Simulation summary

formula, case, method, remark, threshold recoil energy [eV], ratio of the threshold recoil energy to the frozen-atom removal energy
"Si0.5Ge0.5(100)-(2×1), with one H on each dimer atom, then modified (H replaced by F: 1.6 per nm²)", "recoil ejection of F from the surface, kick along the outward normal to the F atom, which has 1 F-Si bond to the surface and is outermost, 1.22 nm² cell at 0 K", r2SCAN molecular dynamics, not checked against measurements, 6.65, 1.14